Computed values

Crystal	Symmetry	System	Method	Remark	Result
gas-phase reaction SiH3(SiCl3) → SiH2 + SiHCl3	-	-	CCSD(T)//PBE0-D3(BJ)	-	reaction enthalpy at 298 K 223.7 kJ/mol
gas-phase dissociation Zn(Me-amd)⁺ → Zn⁺ + Me-amd	-	Me-amd: N,N'-dimethylacetamidinato	ωB97M-V//ωB97X-D3(BJ)	not checked against measurements	dissociation energy (T = 0 K) 4.02 eV
(111)-oriented CoSi₂ with a bare surface ending in the atomic planes Si, Co, Si	-	surface Si atom (bonded to 3 Co and 2 Si, and to O of the adsorbate; level with the adsorbate-free surface's top heavy atom) beside reacted EtCOOH (split into C3H5O (on Co and Si) and OH (on Si)), surface coverage 0.91 nm⁻²	RPBE ΔSCF on r2SCAN+rVV10 geometries	its lab check passed, but had no case like this; other products may be lower	silicon 2p3/2 electron binding energy below the Fermi level after calibration against a single experimental peak 99.75 eV; Si 2p3/2 core-level shift with respect to the substrate line 0.25 eV
interstitial oxygen in amorphous indium gallium oxide (In:Ga = 1:2)	-	site whose q = 0 relaxed structure is a peroxide, cation distances 1.97 Å (Ga) and 1.99 Å (Ga) for one O, 2.13 Å (Ga) and 2.23 Å (In) for the other	HSE06 (relaxed in HSE06)	a learned potential made the glass; not checked against measurements, and a related check on crystals missed; the RPA puts such levels lower in energy; one site in one model	(2-/0) level's depth below the conduction band minimum 1.02 eV
methylated amorphous SiO₂ with 2.8 Si-CH₃/nm² and 1.4 OH/nm² (model of SiOCH)	-	reaction O-H* + Si(nPr)(OMe)3 → O-Si(nPr)(OMe)2* + MeOH (Si(nPr)(OMe)3 = trimethoxy(propyl)silane), A = 1.45 nm², P = 10 Pa	transition-state theory on rev-vdW-DF2//r2SCAN+rVV10	this method missed its lab check on sticking probabilities; one patch of a glass that a learned potential made; the saddle covers only part of the step; the slab may have a lower form	Arrhenius activation energy Ea with the adsorbed state as initial state, T = 250 °C 1.15 eV; base-10 logarithm of the unimolecular rate constant from the adsorbed state in s⁻¹ at 250 °C -0.4; common logarithm of the rate coefficient for the reverse process (per second) at 250 °C -1.2; log10 of the reactive uptake coefficient at 250 °C -12.1
the gas-phase reaction PH → P + H	-	-	r2SCAN-D4//PBE0-D3(BJ)	-	ΔH_diss(298 K) of the bond 305.8 kJ/mol
MgO	-	B on the Mg site, q = +1, B displaced from the lattice site after relaxation	DFT-HSE06	-	on-site force constant of B along the softest direction 17.0 eV/Å²; intermediate principal value of the onsite force-constant tensor Φii of the boron atom 43.7 eV/Å²; on-site spring constant k_max of boron in the direction of greatest stiffness 43.7 eV/Å²
reaction Rh(acac)3(g) + 7/2 CH3CH(CH3)OH(g) → Rh(s) + Hacac(g) + 7/2 CH3C(CH3)O(g) + 4 CH3CHO(g) + C2H4(g)	-	Hacac: acetylacetone (enol), acac: acetylacetonate	optB88-vdW//rev-vdW-DF2	this method missed its lab check, putting depositions too far uphill	reaction energy (electronic) 3.78 eV; Gibbs reaction energy at 200 °C, all gases at 1 bar each -1.41 eV; Gibbs reaction energy at 300 °C, all gases at 1 bar each -2.35 eV; Gibbs reaction energy at 400 °C, all gases at 1 bar each -3.29 eV
monoclinic HfO₂	-	interstitial W, charge -3, spin 1/2, about C1 symmetry, nucleus: Hf with 7 O at 2.05 to 2.24 Å, 4.4 Å from the atom with the most spin	DD-PBE0 on HSE06 geometries	this charge is never the stable one	spin density integrated over the atom's Voronoi cell 0.007 electrons
antipolar orthorhombic (Pbca) ZrO2 with Ti on 6.25% of the cation sites	-	clamped to the polar phase's (001) plane at -2% biaxial strain, in its own lowest orientation, one quasi-random Zr30Ti2O64 cell	r2SCAN+rVV10	-	effective coordination number of titanium 6.3; mean interatomic distance from Ti to its bonded neighbors 2.043 Å; effective coordination number of zirconium 6.8; mean interatomic distance from Zr to its bonded neighbors 2.148 Å; effective coordination number of oxygen 3.4; mean interatomic distance from O to its bonded neighbors 2.137 Å
bare W(110)	-	Mo(CO)6 adsorbed on a full inhibitor layer of trimethylamine (bound by NMe3 → C3H8N* + ½ H2; 3.4 per nm²), less one molecule per cell,, 1.48 nm² cell, gas at 10 Pa	transition-state theory on rev-vdW-DF2//r2SCAN+rVV10	not checked against measurements; with estimated vibrations	log10 of the equilibrium fractional coverage by the intact molecule at 250 °C, ignoring reactions -10.5
gas-phase reaction e + InH(NH₂) → NH₂⁺ + InH + 2e	-	-	r2SCAN-D4//ωB97X-D3(BJ)	not checked against measurements	reaction threshold energy from thermochemistry at 0 K 12.78 eV
H-covered Si(001)-2×1 with unrebonded SB steps	-	reaction Si2H6(g) + H* → Si2H5* + H2(g) (exchange with a surface group; the molecule's Si atom gives one of its own H atoms to the leaving group, and takes the surface's) at a surface Si atom at a step's edge, 4.73 nm² cell	transition-state theory on HSE06-D3(BJ)//r2SCAN+rVV10	not checked against measurements	log₁₀ of the first-order rate constant for reaction from the adsorbed state, in s⁻¹, at 800 °C 4.0; log₁₀ of the first-order rate constant for reaction from the adsorbed state, in s⁻¹, at 1000 °C 5.5
gas-phase reaction WOBr4 + SiH4 → W(O)HBr3 + SiH3Br	-	-	PBE0-D3(BJ)	-	magnitude of the imaginary vibrational frequency at the first-order saddle point 160 cm^-1; RTS(Si-H) for bond breaking 1.665 Å; RTS(W-Br) for bond breaking 2.747 Å; r‡(W···H), forming 1.804 Å; r‡(Br···Si), forming 2.651 Å
reaction Al(CH3CH(CH2)CH3)3(g) + Ir(CH2CHCH2)3(g) → IrAl(s) + 7 CH3CCH(g) + 7 H2(g)	-	-	CCSD(T) with measured sublimation enthalpies and rev-vdW-DF2's formation energy of the solid	-	ΔH(298 K) of reaction 11.80 eV
Fe-doped, O-deficient tetragonal Hf₀.₅Zr₀.₅O₂ (P42/nmc) with Fe on 18.8% of cation sites and compensating vacancies on 4.69% of O sites	-	relaxed lattice parameters and positions (zero stress), one Hf₁₃Zr₁₃Fe₆O₆₁ SQS, no configurational averaging	r2SCAN+rVV10	the tetragonal cell is distorted, and is tetragonal only on average	⟨Z*⟩ of Fe 3.64 e; ⟨Z*⟩ of Hf 5.29 e; ⟨Z*⟩ of Zr 5.31 e; ⟨Z*⟩ of O -2.62 e
*CH₂C → *CHC + *H on the Ni/Si-terminated NiSi(111) facet	-	-	RPBE//rev-vdW-DF2	not checked against measurements	ΔE_rxn (species adsorbed separately) 0.53 eV
a 2-atom Mo cluster on Cu(111)	-	lowest flat-lying form	r2SCAN+rVV10	-	d_min(Mo-Mo) in the cluster 2.04 Å; distance to the nearest surface Cu atom 2.53 Å; qB(cluster) 0.58 e; total Hirshfeld spin moment of the cluster 0.0 Bohr magnetons; metal–support adhesion energy of the whole cluster, with the free cluster held in its adsorbed shape (positive if bound) 4.52 eV
interstitial O in amorphous In-Ga oxide (In:Ga = 2:1)	-	at a site where it rests at charge 0 as a peroxide ion, with O bonded to In at 2.26 Å, In at 2.35 Å, and O bonded to Ga at 1.93 Å, In at 2.21 Å, In at 2.40 Å, Fermi level at the conduction band minimum, against ½O2	DD-PBE0	a learned potential made the glass; not checked against measurements, and a related check on crystals missed; one site in one model; includes a lasting rearrangement of the glass	formation energy in charge state -2 -1.85 eV
a-InZnO (In:Zn = 1:1)	-	In atom (neighbours O at 2.07, 2.11, 2.16, 2.16 and 2.25 Å; nearest metal Zn at 2.91 Å; 5.29 Å from the defect) at an O vacancy (charge +1; the missing O was bonded to 2 In and 3 Zn; nearest metals Zn at 1.9 Å, In at 2.2 Å, Zn at 2.4 Å, Zn at 2.6 Å and In at 2.6 Å)	HSE06 on r2SCAN geometries	not checked against measurements; a learned potential made the glass; it may ionize in a larger cell; this method's Ga and In couplings were 30 to 70% too small in two measured radicals; the isotropic part lacks core polarization; this form is never the stable one in HSE06	¹¹⁵In isotropic hyperfine coupling constant 95.0 MHz; smallest-magnitude principal value of the ¹¹⁵In hyperfine tensor 92.0 MHz; intermediate-magnitude principal value of the ¹¹⁵In hyperfine tensor 92.0 MHz; ¹¹⁵In HFCC (largest-magnitude principal component) 102 MHz
D022 Al₃Nb	-	r²SCAN geometry	r2SCAN+SOC + Boltzmann transport with a constant relaxation time	the same calculation in r2SCAN missed its lab check on Hall coefficients for a constant mean free path; the mean Hall coefficient's sign depends on the scattering that is assumed	ordinary Hall coefficient R0 at 295 K in a weak field parallel to a (negative for electron-like carriers) -67.5 ×10⁻¹⁰ m³/C; weak-field ordinary Hall constant at 295 K for a c-axis field (positive if hole-like) 57.8 ×10⁻¹⁰ m³/C; orientation-averaged normal Hall coefficient at 295 K (low field, negative for n-type conduction) -25.8 ×10⁻¹⁰ m³/C
abstraction reaction SiH₃CH₃ + OH → SiH₃CH₂ + H₂O in the gas phase	-	-	ωB97M-V//ωB97X-D3(BJ)	-	κ_Eck at 100 °C for the highest-lying TS 1.5; κ_Eck at 200 °C for the highest-lying TS 1.3; κ_Eck at 300 °C for the highest-lying TS 1.2; κ_Eck at 400 °C for the highest-lying TS 1.2
gas-phase transition state leading from RhCl(PF₃)₂ and SiH₄ to the oxidative-addition product RhH(SiH₃)Cl(PF₃)₂	-	step 2 of 2 along the singlet reaction coordinate	ωB97X-D3(BJ)	-	magnitude of ν_imag 81 cm^-1; Hirshfeld charge of the first reactant fragment 0.07 e
gas-phase ion-pair formation e⁻ + SeCl(SMe) → SeCl⁻ + SMe⁺ + e⁻	-	-	CCSD(T)//ωB97X-D3(BJ)	not checked against measurements	reaction threshold energy from thermochemistry at 0 K 9.20 eV
(100)-(2×1) Si₀.₅Ge₀.₅ with one F on each dimer atom	-	etch step (*Si)2(*SiF)GeF + F(g) → (*Si)2GeF2 + *SiF• (F• breaking the Ge-Si dimer bond, from the Ge side), initial bond lengths at one Ge site: Ge–F 1.74 Å, Ge–Si 2.40, 2.41, 2.46 Å, cell area 1.22 nm²	r2SCAN+rVV10	one random arrangement of the alloy	ZPVE correction to ΔE_rxn (product relative to separated reactants) 0.04 eV
Gd,F-codoped polar orthorhombic ZrO₂ (Pca2₁) with Gd on 6.25% of cation sites and F on 3.12% of anion sites	-	zero stress, one Zr₃₀Gd₂O₆₂F₂ SQS supercell, coherent switching, oxygen moving across the cation planes, Pbcm pathway	DFT-r2SCAN	not checked against measurements	activation barrier for ferroelectric switching 146.5 meV per formula unit; end-point energy difference of the switching path (final minus initial) at fixed dopant arrangement 5.5 meV per formula unit; switched charge density along c divided by two (Ps) 67.0 μC cm⁻²
antiparallel PtS₂ homobilayer with the stacking sequence AbC AcB	-	anions in capital letters, lowest plane first, gate-doped equally from both sides, carrier distribution at 300 K, atoms not allowed to move	rev-vdW-DF2 with spin-orbit coupling	not checked against measurements	fractional carrier population of layer 1 from the bottom at a p-type doping of 3×10¹³ cm⁻² 0.55; fractional carrier population of layer 2 from the bottom at a p-type doping of 3×10¹³ cm⁻² 0.45; fractional carrier population of layer 1 from the bottom at a p-type doping of 1×10¹³ cm⁻² 0.55; fractional carrier population of layer 2 from the bottom at a p-type doping of 1×10¹³ cm⁻² 0.45; fractional carrier population of layer 1 from the bottom at a p-type doping of 0.3×10¹³ cm⁻² 0.56; fractional carrier population of layer 2 from the bottom at a p-type doping of 0.3×10¹³ cm⁻² 0.44
CF₂CN⁻ formation by electron attachment to gas-phase CHF₂CN with loss of a neutral hydrogen atom	-	parent molecule: difluoroacetonitrile	PBE0-D3(BJ)//ωB97X-D3(BJ)	not checked against measurements	reaction threshold energy from thermochemistry at 0 K 2.09 eV
MgIr3Si7	R-3c	-	DFT-r2SCAN	-	a-axis length of the hexagonal cell 7.533 Å; cell dimension c referred to hexagonal axes 19.872 Å
substitutional Sn on the Al site at the Σ5(310)[001] symmetric tilt grain boundary of CsCl-type RuAl	-	solute concentration per unit boundary area: 1.18 nm⁻²	PBEsol + Landauer transport	the same calculation in r2SCAN missed its lab check on pure metals' clean boundaries; may not be converged	excess specific resistance relative to the clean boundary 0.080 fΩ m²; specific resistance (resistance × area) 2.33 fΩ m²; ⟨R⟩, average electron reflection probability 75.4 %; area-normalised Landauer conductance, G/A 0.3234 ×10¹⁵ S/m²
a-GaZnO (Ga:Zn = 1:2)	-	Ga atom (bonded to 4 O at 1.83 to 1.88 Å) (the highest in coupling of 3 such), quenched structure 2, no defects	LAK on r2SCAN geometries	such values missed their lab check; a learned potential made the glass	quadrupole interaction constant C_Q of the ⁷¹Ga nucleus 20.0 MHz
perovskite cell of 4 SrTiO₃ units with 1 of its titanium atoms replaced by zirconium	-	(111) film at 0% biaxial strain, space group P1, pseudocubic axes a ≤ b ≤ c, single domain at 0 K and fixed strain	DFT-PBEsol	the same calculation in r2SCAN+rVV10 missed its lab check; for one orientation of the dopants; seems to include a switch that may be irreversible; the cell is polar, so this may be a frozen ferroelectric's response; r2SCAN+rVV10 missed a lab check of how strain shifts anatase's soft mode; omits the quantum motion that keeps real SrTiO3 non-polar	induced OOP polarization at 1 MV/cm (dielectrically softer sense) 25.78 μC cm⁻²; energy stored per unit volume at a through-thickness field of 1 MV/cm of the softer polarity 7.76 J/cm³